ZrMoZn4 (F-43m, #216) by r2SCAN meta-GGA (remark: without LO-TO splitting) => highest Γ-point phonon frequency 321 cm⁻¹
barium iron tantalate (Fm-3m, #225) by r2SCAN+rVV10 (remark: not the ground state) => mean atomic volume 13.2 A^3/atom
Y3Ru2Ni (P4/mmm), +1% biaxial strain in the (110) plane by HSE06 hybrid DFT (remark: without LO-TO splitting) => highest Γ-point phonon frequency 214 cm⁻¹
NaRhS2 (R-3m, #166) by r2SCAN meta-GGA => κ_l,avg (300 K) 9.962 W m⁻¹ K⁻¹, 300 K lattice thermal conductivity (LTC) transverse to the c axis 13.43 W m⁻¹ K⁻¹, c-axis lattice thermal conductivity at 300 K 3.021 W m⁻¹ K⁻¹, orientation-averaged phonon thermal conductivity at 300 K for isotopically pure material 9.984 W m⁻¹ K⁻¹